DFT results

When the gas-phase dissociative electron attachment e⁻ + EtCOOH → CH3CH2CO2 + H⁻ (parent molecule: propionic acid) is calculated with B2GP-PLYP-D3(BJ)//ωB97X-D3(BJ) (remark: not checked against measurements), the thermochemical threshold energy at 0 K is 4.12 eV. When the NCO⁺ + SnCl3 + 2e⁻ fragmentation channel of gas-phase SnCl3(NCO) under electron impact is calculated with B2GP-PLYP-D3(BJ)//ωB97X-D3(BJ) (remark: not checked against measurements), the thermochemical threshold energy at 0 K is 15.30 eV. We ran PBE0-D3(BJ)//ωB97X-D3(BJ) on the gas-phase dissociative ionization e⁻ + Zr(MeCp)2Me(OMe) → Zr(MeCp)2(OMe)⁺ + CH3 + 2 e⁻ (remark: not checked against measurements) and found that its thermochemical threshold energy at 0 K is 7.82 eV. We ran r²SCAN-D4//ωB97X-D3(BJ) on the gas-phase EI fragmentation pathway Rh(SiH3)(CO) + e⁻ → [Rh(CO)]⁺ + SiH3 + 2e⁻ (remark: not checked against measurements) and found that its thermochemical threshold energy at 0 K is 10.92 eV. We ran CCSD(T)//ωB97X-D3(BJ) on the gas-phase ion-pair formation e⁻ + BMe(OMe)2 → B(OMe)2⁺ + CH3⁻ + e⁻ (remark: not checked against measurements) and found that its thermochemical threshold energy at 0 K is 10.49 eV. When the gas-phase ion-pair formation e⁻ + GeCl(NMe2) → GeCl⁺ + NMe2⁻ + e⁻ is calculated with CCSD(T)//ωB97X-D3(BJ) (remark: not checked against measurements), the thermochemical threshold energy at 0 K is 10.29 eV. We ran CCSD(T)//ωB97X-D3(BJ) on the dipolar dissociation (DD) channel e⁻ + TaH2Cl2 → H⁻ + [TaHCl2]⁺ + e⁻ (gas phase) (remark: not checked against measurements) and found that its thermochemical threshold energy at 0 K is 10.10 eV. We ran B2GP-PLYP-D3(BJ)//ωB97X-D3(BJ) on the gas-phase dissociative ionization e⁻ + BMe(NMe2)2 → B(NMe2)2⁺ + CH3 + 2 e⁻ (remark: not checked against measurements) and found that its thermochemical threshold energy at 0 K is 9.02 eV. We ran r²SCAN-D4//ωB97X-D3(BJ) on the gas-phase dissociative electron attachment e⁻ + CF2=CFCH=CH2 → CH2CCFCF2 + H⁻ (parent molecule: 1,1,2-trifluoro-1,3-butadiene) (remark: not checked against measurements) and found that its thermochemical threshold energy at 0 K is 3.53 eV. We ran PBE0-D3(BJ)//ωB97X-D3(BJ) on the gas-phase ion-pair formation e⁻ + GeH2(OMe) → GeH(OMe)⁺ + H⁻ + e⁻ (remark: not checked against measurements) and found that its thermochemical threshold energy at 0 K is 9.86 eV. We ran PBE0-D3(BJ)//ωB97X-D3(BJ) on the gas-phase dissociative electron attachment e⁻ + InCl2(OPh) → InCl(OPh) + Cl⁻ (remark: not checked against measurements) and found that its thermochemical threshold energy at 0 K is 0.04 eV. When the gas-phase dissociative electron attachment e⁻ + SnCl(OMe) → SnCl + OCH3⁻ is calculated with ωB97M-V//ωB97X-D3(BJ) (remark: not checked against measurements), the thermochemical threshold energy at 0 K is 1.92 eV. We ran ωB97M-V//ωB97X-D3(BJ) on the gas-phase reaction e + SiHI → SiH + I⁺ + 2e (remark: not checked against measurements) and found that its thermochemical threshold energy at 0 K is 13.31 eV. We ran B2GP-PLYP-D3(BJ)//ωB97X-D3(BJ) on the gas-phase EI fragmentation pathway H3PO4 + e⁻ → [PO(OH)2]⁺ + OH + 2e⁻ (parent molecule: phosphoric acid) (remark: not checked against measurements) and found that its thermochemical threshold energy at 0 K is 13.14 eV. When the gas-phase dissociative ionization e⁻ + Rh(EtCp)(CO) → Rh(EtCp) + CO⁺ + 2 e⁻ is calculated with PBE0-D3(BJ)//ωB97X-D3(BJ) (remark: not checked against measurements; a ground state's spin is unsure), the thermochemical threshold energy at 0 K is 16.10 eV. When gas-phase negative ion formation via e⁻ + YCl2(NCO) → YCl(NCO)⁻ + Cl is calculated with CCSD(T)//ωB97X-D3(BJ) (remark: not checked against measurements), the thermochemical threshold energy at 0 K is 3.58 eV. We ran B2GP-PLYP-D3(BJ)//ωB97X-D3(BJ) on the gas-phase electron-impact dissociative ionization e + SiH3(NiPr2) → SiH2(NiPr2)⁺ + H + 2e (remark: not checked against measurements) and found that its thermochemical threshold energy at 0 K is 9.58 eV. When the gas-phase reaction e + HOBr → OH + Br⁺ + 2e is calculated with ωB97M-V//ωB97X-D3(BJ) (remark: not checked against measurements), the thermochemical threshold energy at 0 K is 13.74 eV. When the polar dissociation of an isolated FeH(CO) molecule to FeH⁻ and CO⁺ by electron impact is calculated with ωB97M-V//ωB97X-D3(BJ) (remark: not checked against measurements), the thermochemical threshold energy at 0 K is 14.64 eV. When the gas-phase ion-pair formation e⁻ + SiMeF3 → SiMeF2⁺ + F⁻ + e⁻ is calculated with B2GP-PLYP-D3(BJ)//ωB97X-D3(BJ) (remark: not checked against measurements), the thermochemical threshold energy at 0 K is 11.28 eV. We ran B2GP-PLYP-D3(BJ)//ωB97X-D3(BJ) on the gas-phase dissociative ionization e⁻ + InMe(iPr) → InMe + iPr⁺ + 2 e⁻ (remark: not checked against measurements) and found that its thermochemical threshold energy at 0 K is 8.01 eV. We ran r²SCAN-D4//ωB97X-D3(BJ) on the gas-phase dissociative electron attachment e⁻ + Mg(thd)2 → Mg(thd)⁻ + thd (thd: 2,2,6,6-tetramethyl-3,5-heptanedionato) (remark: not checked against measurements) and found that its thermochemical threshold energy at 0 K is 4.86 eV. We ran r²SCAN-D4//ωB97X-D3(BJ) on the gas-phase ion-pair formation e⁻ + HfCp2Cl2 → HfCpCl2⁺ + Cp⁻ + e⁻ (remark: not checked against measurements) and found that its thermochemical threshold energy at 0 K is 8.84 eV. When the gas-phase dissociative ionization e⁻ + InMe2(AsH3) → InMe2⁺ + AsH3 + 2 e⁻ is calculated with CCSD(T)//ωB97X-D3(BJ) (remark: not checked against measurements), the thermochemical threshold energy at 0 K is 6.02 eV. When the gas-phase DEA reaction GeHCl + e⁻ → GeH + Cl⁻ is calculated with CCSD(T)//ωB97X-D3(BJ) (remark: not checked against measurements), the thermochemical threshold energy at 0 K is 0.45 eV. We ran ωB97M-V//ωB97X-D3(BJ) on gas-phase negative ion formation via e⁻ + MnCl3 → MnCl2⁻ + Cl (remark: not checked against measurements) and found that its thermochemical threshold energy at 0 K is -0.02 eV. We ran ωB97M-V//ωB97X-D3(BJ) on the gas-phase dissociative ionization e⁻ + MoCp(CO)3 → MoCp(CO)2⁺ + CO + 2 e⁻ (remark: not checked against measurements; far from the other functionals; a ground state's spin is unsure) and found that its thermochemical threshold energy at 0 K is 8.71 eV. When the gas-phase dissociative ionization e⁻ + 1,4-C6H4(NH2)2 → C6H7N2 (SMILES [NH]c1ccc(N)cc1) + H⁺ + 2 e⁻ (parent molecule: 1,4-diaminobenzene) is calculated with r²SCAN-D4//ωB97X-D3(BJ), the thermochemical threshold energy at 0 K is 17.05 eV. We ran ωB97M-V//ωB97X-D3(BJ) on the gas-phase ion-pair formation e⁻ + CH3C≡CH → CH2C≡CH⁺ + H⁻ + e⁻ (parent molecule: propyne) (remark: not checked against measurements) and found that its thermochemical threshold energy at 0 K is 11.70 eV. We ran r²SCAN-D4//ωB97X-D3(BJ) on the I⁺ + Lu + 2e⁻ channel in the electron ionization of gas-phase LuI (remark: not checked against measurements; includes a large, rough spin-orbit shift; an atom's spin-orbit lowering may be too small) and found that its thermochemical threshold energy at 0 K is 14.22 eV. When the gas-phase dissociative ionization e⁻ + Nb(NtBu)(NEt2) → Nb(NEt2)⁺ (rearranged) + NtBu + 2 e⁻ is calculated with PBE0-D3(BJ)//ωB97X-D3(BJ) (remark: not checked against measurements; a ground state's spin is unsure), the thermochemical threshold energy at 0 K is 10.60 eV. We ran B2GP-PLYP-D3(BJ)//ωB97X-D3(BJ) on the gas-phase dissociative electron attachment e⁻ + AsH2(NHMe) → AsH2⁻ + NHMe (remark: not checked against measurements) and found that its thermochemical threshold energy at 0 K is 1.37 eV.